r²SCAN predicts that LaAlMoO<sub>6</sub> in P312 has a m<sub>e</sub>* of 1.50 mₑ.

r2SCAN+rVV10 gives ScBr<sub>4</sub> in C2/m a m<sub>e</sub>* of 1.50 mₑ.

r2SCAN+rVV10 gives NaCl5 in Cm a m<sub>e</sub>* of 0.92 mₑ.

r²SCAN gives MgIn2GeO6 in R3 a m<sub>e</sub>* of 0.27 mₑ.